Computed values

| Compound | Space group | Theory | TDDFT absorption depth at 30.4 nm [nm] | TDDFT absorption depth at 58.4 nm [nm] | 30.4 nm reflectivity calculated with time-dependent DFT [%] | 58.4 nm reflectivity calculated with time-dependent DFT [%] |
|---|---|---|---|---|---|---|
| PtB | P4/nmm, No. 129 | DFT (LDA) | 12.1 | 6.1 | 2.06 | 19.6 |